Calculated properties

With r²SCAN, we obtain for RhPb2(101) surface in I4/mcm (d_slab = 11.0 Å) a N(E) within ~0.2 eV of EF of 0.591 states/eV per atom.